r2SCAN+rVV10 gives the Ag(100) (Fm-3m)/PbTiO3(100) (P4mm) interface (remark: this method failed a lab check: work of separation) a work of separation per unit area of 1.07 J m-2.

r2SCAN+rVV10 with HSE06 band edges predicts that P213 RhSi(111) on I4/mmm Bi2O2Se(112) (remark: this method failed a lab check: a barrier's change between two metals on one substrate) has an E_c − E_F at the interface of -0.672 eV and an E_F − E_v at the interface of 1.62 eV.

r2SCAN+rVV10 with HSE06 band edges predicts that P63/mmc BaNiO3(11-20) on I4/mmm Ba2ZrO4(001) has a barrier height for holes going from BaNiO3 to Ba2ZrO4 of -1.39 eV and a barrier height for electrons going from Ba2ZrO4 to BaNiO3 of -2.80 eV.

r²SCAN predicts that ScCuBaTe3 [Cmcm, No. 63] has a volume per atom of 30 Å3/atom.

r²SCAN predicts that Li2SrZn4 [I4/mmm] has a crystal density of 4.64 g/cm3, an energy relative to competing phases of 33 meV per atom, a cohesive energy (E_coh) of 1.74 eV atom⁻¹ and a N(E_F) of 0.36 per eV per atom.

a dielectric-dependent hybrid+SOC gives the KNbO3/YSc0.5Lu0.5O3 heterojunction grown on LaScO3(001) (remark: this method failed a lab check: barrier for electrons) a barrier height for electrons going from KNbO3 to YSc0.5Lu0.5O3 of 3.74 eV.

r2SCAN+rVV10 with HSE06 band edges predicts that a film of HfS3(001) (P2_1/m) on TiPtSn(110) (F-43m) has a barrier height for holes going from HfS3 to TiPtSn of -0.984 eV and a barrier height for electrons going from TiPtSn to HfS3 of -0.252 eV.

r2SCAN+rVV10 predicts that the Nb2O5(110)–Sb(0001) interface (remark: this method failed a lab check: a work of adhesion's change between two substrates) has an interface separation energy of 0.350 J m-2, a min(W_sep, 2γ_metal) of 0.351 J m-2 and a contact angle of 80.2 °.

r2SCAN+rVV10 predicts that the MoO2(010) (P2_1/c)/HfO2(111) (Fm-3m) interface, lattice match 2 (remark: this method failed a lab check: work of separation) has a work of separation per unit area of 1.79 J m-2.

r2SCAN+rVV10 gives the YNi2(100) (Fd-3m)/MnAs(10-11) (P6_3/mmc) interface a work of separation per unit area of 2.72 J m-2, a shortest nearest-neighbour distance across the interface of 2.31 Å and a work function of YNi2 minus that of MnAs of 0.460 eV.

r2SCAN+rVV10 gives I4/mmm In(110) on R-3m KPrTe2(0001), fit 3 (remark: this method failed a lab check: work of separation) a work of separation per unit area of 0.437 J m-2.

r²SCAN predicts that IrTa [Pmma, No. 51] has a shear modulus G of 93 GPa and a modulus of elasticity in tension of 253 GPa.